With LAK on r2SCAN geometries, we obtain for a Zn atom (bonded to 4 O; 2.72 Å from the defect) at an O vacancy (charge 0; the missing O was bonded to 1 Ga and 3 Zn; nearest metals Zn at 1.4 Å, Ga at 1.7 Å, Zn at 2.5 Å, Zn at 2.7 Å and Zn at 2.8 Å) in amorphous Ga-Zn oxide (Ga:Zn = 1:2) (remark: such values missed their lab check; a learned potential made the glass) a ⁶⁷Zn quadrupole coupling constant (C_Q) of 26.6 MHz.
With r2SCAN, we obtain for a Zn atom (bonded to 4 O; 3.93 Å from the defect) at interstitial H (charge +1; as a hydroxyl; nearest metals Zn at 2.4 Å, Zn at 2.5 Å, Zn at 2.6 Å, Zn at 2.8 Å and Zn at 2.8 Å) in Ga-Zn-O in the amorphous phase (Ga:Zn at. ratio 1:5) (remark: such values missed their lab check; a learned potential made the glass) a ⁶⁷Zn quadrupole coupling constant (C_Q) of 22.7 MHz and an EFG asymmetry parameter η of 0.27.
Calculations on a Zn atom (bonded to 4 O; 3.03 Å from the defect) at an O vacancy (charge 0; the missing O was bonded to 4 Zn; nearest metals Zn at 1.8 Å, Zn at 1.8 Å, Zn at 1.9 Å, Zn at 3.0 Å and Ga at 3.3 Å) in Ga-Zn-O in the amorphous phase (Ga:Zn at. ratio 1:1) with r2SCAN (remark: such values missed their lab check; a learned potential made the glass) yield a ⁶⁷Zn quadrupole coupling constant (C_Q) of -33.5 MHz and an EFG asymmetry parameter η of 0.66.
Calculations on a Zn atom (bonded to 4 O; to 5 O without the defect; 3.26 Å from the defect) at interstitial H (charge -1; as H on metal; nearest metals Zn at 1.7 Å, In at 1.8 Å, Zn at 2.7 Å, Zn at 2.8 Å and Zn at 3.0 Å) in a-In–Ga–Zn–O with cation ratio In:Ga:Zn = 2:1:3 with HSE06 on r2SCAN geometries (remark: such values missed their lab check; a learned potential made the glass; usually not the lowest form at this charge; includes a lasting rearrangement of the glass; the sign means little, as η is near 1) yield a ⁶⁷Zn quadrupole coupling constant (C_Q) of 27.6 MHz.
Calculations on a Zn atom (bonded to 4 O; 3.90 Å from the defect) at an O vacancy holding one H (charge +1; as H on metal; the missing O was bonded to 2 In and 1 Zn; nearest metals Zn at 2.0 Å, In at 2.1 Å, In at 2.5 Å, Zn at 2.8 Å and Zn at 3.2 Å) in In-Zn-O in the amorphous phase (In:Zn at. ratio 1:5) with r2SCAN (remark: such values missed their lab check; a learned potential made the glass) yield a ⁶⁷Zn quadrupole coupling constant (C_Q) of -12.0 MHz and an EFG asymmetry parameter η of 0.63.
Calculations on a Zn atom (bonded to 4 O; 3.75 Å from the defect) at an O vacancy (charge +2; the missing O was bonded to 4 In; nearest metals In at 2.2 Å, In at 2.3 Å, In at 2.4 Å, In at 2.8 Å and Zn at 3.2 Å) in amorphous In-Zn oxide (In:Zn = 1:1) with r2SCAN (remark: such values missed their lab check; a learned potential made the glass) yield a ⁶⁷Zn quadrupole coupling constant (C_Q) of 18.2 MHz and an EFG asymmetry parameter η of 0.66.
Calculations on a Zn atom (bonded to 4 O and 1 H; to 4 O without the defect; 2.01 Å from the defect) at an O vacancy holding one H (charge -1; as H on metal; the missing O was bonded to 1 Ga and 3 Zn; nearest metals Zn at 1.6 Å, Zn at 1.8 Å, Ga at 1.9 Å, Zn at 2.0 Å and In at 3.4 Å) in glassy InGaZnO$_{4}$ with HSE06 on r2SCAN geometries (remark: such values missed their lab check; a learned potential made the glass; metals trap two of the electrons, and in HSE06 such forms are almost never as stable as charge +1; the sign means little, as η is near 1) yield a ⁶⁷Zn quadrupole coupling constant (C_Q) of -21.5 MHz.
Calculations on a Zn atom (bonded to 5 O; to 4 O without the defect; 2.34 Å from the defect) at an O vacancy with one H 3.7 Å away (charge -1; as H on metal; the missing O was bonded to 2 In and 2 Zn; the metals nearest to the vacant site are Zn at 1.8 Å, In at 2.0 Å, Zn at 2.3 Å, In at 2.7 Å and In at 3.4 Å) in a-In–Ga–Zn–O with cation ratio In:Ga:Zn = 5:1:6 with r2SCAN (remark: such values missed their lab check; a learned potential made the glass; it may ionize in a larger cell; metals trap two of the electrons, and in HSE06 such forms are almost never as stable as charge +1) yield a ⁶⁷Zn quadrupole coupling constant (C_Q) of 33.5 MHz and an EFG asymmetry parameter η of 0.29.
Calculations on a Zn atom (bonded to 5 O at 2.03 to 2.25 Å) (the lower in coupling of 2 such) in In-Zn-O in the amorphous phase (In:Zn at. ratio 2:1) (defect-free, quenched sample 5) with r2SCAN (remark: such values missed their lab check; a learned potential made the glass) yield a ⁶⁷Zn quadrupole coupling constant (C_Q) of 14.8 MHz and an EFG asymmetry parameter η of 0.64.
With LAK on r2SCAN geometries, we obtain for a Zn atom (bonded to 4 O; 3.10 Å from the defect) at interstitial H (charge -1; as H on metal; nearest metals Zn at 1.6 Å, In at 1.9 Å, Zn at 2.4 Å, Zn at 3.1 Å and Zn at 3.4 Å) in In-Zn-O in the amorphous phase (In:Zn at. ratio 1:3) (remark: such values missed their lab check; a learned potential made the glass; usually not the lowest form at this charge; the sign means little, as η is near 1) a ⁶⁷Zn quadrupole coupling constant (C_Q) of -12.6 MHz.
With HSE06 on r2SCAN geometries, we obtain for a Zn atom (bonded to 4 O at 1.92 to 2.05 Å) in a-In–Ga–Zn–O with cation ratio In:Ga:Zn = 2:1:2 (defect-free, quenched sample 7) (remark: such values missed their lab check; a learned potential made the glass) a ⁶⁷Zn quadrupole coupling constant (C_Q) of 24.2 MHz.
With HSE06 on r2SCAN geometries, we obtain for a Zn atom (bonded to 4 O at 1.95 to 2.03 Å) (the lower in coupling of 2 such) in In-Zn-O in the amorphous phase (In:Zn at. ratio 1:2) (defect-free, quenched sample 6) (remark: such values missed their lab check; a learned potential made the glass; the sign means little, as η is near 1) a ⁶⁷Zn quadrupole coupling constant (C_Q) of -15.4 MHz.
Calculations on a Zn atom (with a share of the trapped electrons; neighbours O at 1.97, 2.05 and 2.12 Å; nearest metal In at 2.60 Å; 2.46 Å from the defect) at interstitial H (charge -1; as a hydroxyl; nearest metals Zn at 2.5 Å, Zn at 2.5 Å, Zn at 2.7 Å, Ga at 2.8 Å and In at 3.1 Å) in a-In–Ga–Zn–O with cation ratio In:Ga:Zn = 1:1:2 with HSE06 on r2SCAN geometries (remark: such values missed their lab check; a learned potential made the glass; it may ionize in a larger cell; metals trap two of the electrons, and in HSE06 such forms are almost never as stable as charge +1; includes a lasting rearrangement of the glass) yield a ⁶⁷Zn quadrupole coupling constant (C_Q) of 31.3 MHz and an EFG asymmetry parameter η of 0.69.
Calculations on a Zn atom (bonded to 4 O; 3.72 Å from the defect) at an O vacancy with one H 3.0 Å away (charge -1; as H on metal; the missing O was bonded to 2 Ga and 2 Zn; the metals nearest to the vacant site are Ga at 1.1 Å, Ga at 1.7 Å, Zn at 2.5 Å, Ga at 3.2 Å and Zn at 3.4 Å) in Ga-Zn-O in the amorphous phase (Ga:Zn at. ratio 2:1) with HSE06 on r2SCAN geometries (remark: such values missed their lab check; a learned potential made the glass; metals trap two of the electrons; includes a lasting rearrangement of the glass) yield a ⁶⁷Zn quadrupole coupling constant (C_Q) of -25.3 MHz.
Calculations on a Zn atom (bonded to 4 O; 3.44 Å from the defect) at interstitial H (charge -1; as a hydroxyl; nearest metals Zn at 2.5 Å, In at 2.6 Å, Zn at 2.9 Å, In at 2.9 Å and Zn at 3.4 Å) in amorphous In-Ga-Zn oxide (In:Ga:Zn = 1:1:4) with HSE06 on r2SCAN geometries (remark: such values missed their lab check; a learned potential made the glass; metals trap two of the electrons, and in HSE06 such forms are almost never as stable as charge +1; includes a lasting rearrangement of the glass; the sign means little, as η is near 1) yield a ⁶⁷Zn quadrupole coupling constant (C_Q) of -21.0 MHz.
With LAK on r2SCAN geometries, we obtain for a Zn atom (bonded to 4 O; 1.98 Å from the defect) at an O vacancy (charge +2; the missing O was bonded to 1 In and 3 Zn; nearest metals Zn at 2.0 Å, Zn at 2.0 Å, In at 2.4 Å, Zn at 2.5 Å and Zn at 2.9 Å) in a-In–Ga–Zn–O with cation ratio In:Ga:Zn = 1:3:6 (remark: such values missed their lab check; a learned potential made the glass) a ⁶⁷Zn quadrupole coupling constant (C_Q) of 26.8 MHz.
Calculations on a Zn atom (bonded to 4 O; 2.44 Å from the defect) at interstitial H (charge +1; as a hydroxyl; nearest metals Zn at 2.4 Å, In at 2.5 Å, Zn at 2.6 Å, Ga at 2.8 Å and Zn at 3.5 Å) in a-In–Ga–Zn–O with cation ratio In:Ga:Zn = 1:3:2 with r2SCAN (remark: such values missed their lab check; a learned potential made the glass) yield a ⁶⁷Zn quadrupole coupling constant (C_Q) of 17.1 MHz and an EFG asymmetry parameter η of 0.55.
With HSE06 on r2SCAN geometries, we obtain for a Zn atom (bonded to 5 O; 3.39 Å from the defect) at an O vacancy (charge 0; the missing O was bonded to 3 In; nearest metals In at 1.8 Å, In at 2.0 Å, In at 2.5 Å, Zn at 3.4 Å and Ga at 3.5 Å) in a-In–Ga–Zn–O with cation ratio In:Ga:Zn = 2:3:1 (remark: such values missed their lab check; a learned potential made the glass; the sign means little, as η is near 1) a ⁶⁷Zn quadrupole coupling constant (C_Q) of -12.4 MHz.